ScInAl2Se6 in R3 by MACE-MPA-0 (machine-learned potential) → lowest zone-centre optic mode frequency (negative when imaginary) 62.50 1/cm
Ni2ZrTiO6 in R3 by rigid-ion Morse (force field) → lowest zone-centre optic mode frequency (negative when imaginary) 158.3 1/cm
hexagonal indium carbide InC in P63/mmc, no. 194 by DFT (PBEsol) → lowest zone-centre optic mode frequency (negative when imaginary) 61.75 1/cm
tetragonal intermetallic Mg2PdZn in P4/mmm, no. 123 by DFT (PBE) → lowest zone-centre optic mode frequency (negative when imaginary) 125.5 1/cm
tetragonal intermetallic MoNi in P4/mmm, no. 123, +1.6% biaxial strain in the (001) plane by DFT (PBEsol) → lowest zone-centre optic mode frequency (negative when imaginary) 181.6 1/cm
orthorhombic titanium silicide TiSi in Cmmm, no. 65, -0.8% uniaxial strain along [001] by DFT (PBE) → lowest zone-centre optic mode frequency (negative when imaginary) 124.5 1/cm
rhombohedral cadmium indium aluminum oxide CdInAlO4 in R3m, no. 160 by SevenNet-l3i5 (machine-learned potential) → lowest zone-centre optic mode frequency (negative when imaginary) 69.53 1/cm
tetragonal potassium gadolinium molybdenum oxide KGdMo2O6 in P4/mmm, no. 123 by PET-OMat-S (machine-learned potential) → lowest zone-centre optic mode frequency (negative when imaginary) -82.25 1/cm
orthorhombic GeSiO4 in Cmmm, no. 65, on the lattice of SnSiO4 by DFT (PBEsol) → lowest zone-centre optic mode frequency (negative when imaginary) 167.0 1/cm
4H-Cu by DFT (PBE) → lowest zone-centre optic mode frequency (negative when imaginary) 74.01 1/cm
rhombohedral GeSi3 in R-3m, no. 166 by DFT (PBEsol) → lowest zone-centre optic mode frequency (negative when imaginary) 32.82 1/cm
tetragonal hafnium cobalt boride HfCoB2 in I-4m2, no. 119 by SevenNet-l3i5 (machine-learned potential) (remark: doubtful: it relaxed to a cell whose proportions differ from the given one's by over 8%) → lowest zone-centre optic mode frequency (negative when imaginary) 77.22 1/cm
trigonal gallium aluminum arsenide Ga2AlAs3 in P3m1, no. 156, +2.4% biaxial strain in the (0001) plane by DFT (PBEsol) → lowest zone-centre optic mode frequency (negative when imaginary) 54.58 1/cm
trigonal Mo2Se3Te in P3m1, no. 156 by DFT-LDA → lowest zone-centre optic mode frequency (negative when imaginary) 26.97 1/cm
hexagonal intermetallic BaSn5 in P6/mmm, no. 191 by r2SCAN meta-GGA → lowest zone-centre optic mode frequency (negative when imaginary) 29.57 1/cm
HfSnS4 in P-3m1 by PBE+D3(BJ) → lowest zone-centre optic mode frequency (negative when imaginary) 24.20 1/cm, one-third of the trace of the high-frequency dielectric tensor 8.255, directionally averaged long-wavelength refractive index 2.873
rock-salt ScN in Fm-3m, no. 225, +1.5% uniaxial strain along [001] by DFT (PBEsol) → lowest zone-centre optic mode frequency (negative when imaginary) 251.1 1/cm
rhombohedral yttrium aluminum nitride YAlN2 in R-3m, no. 166 by MACE-MPA-0 (machine-learned potential) → lowest zone-centre optic mode frequency (negative when imaginary) 152.9 1/cm
cubic YSn3, -3.6% uniaxial strain along [111] by DFT (PBEsol) → lowest zone-centre optic mode frequency (negative when imaginary) 75.60 1/cm
ZnTe in P6422 by DFT-LDA → lowest zone-centre optic mode frequency (negative when imaginary) 43.63 1/cm
wurtzite BP by DFT (PBE) → lowest zone-centre optic mode frequency (negative when imaginary) 215.4 1/cm, one-third of the trace of the high-frequency dielectric tensor 9.131; vs measured: BP (zincblende, F-43m): electronic permittivity 8.6
ScGa2AlN4 in Cmmm by PET-OMAD-S (machine-learned potential) → lowest zone-centre optic mode frequency (negative when imaginary) 141.7 1/cm
cubic intermetallic MgAuZn2 in Fm-3m, no. 225 by PET-OMat-S (machine-learned potential) → lowest zone-centre optic mode frequency (negative when imaginary) 99.35 1/cm
orthorhombic In2NP in Pmc21, no. 26, -1% uniaxial strain along [100] by DFT (PBEsol) → lowest zone-centre optic mode frequency (negative when imaginary) 58.42 1/cm